Calculated properties

With HSE06+D3, we obtain for GeTe2Se2S6O18F6 [P-1, No. 2] a ΔE_f of -1.32 eV per atom.